{"compound": "Ce3SnO8", "space_group": "Pm-3m", "method": "r²SCAN+rVV10", "volume [Å³/atom]": 13}
{"compound": "AlGeO3", "space_group": "P-31m", "method": "LAK", "volume [Å³/atom]": 12}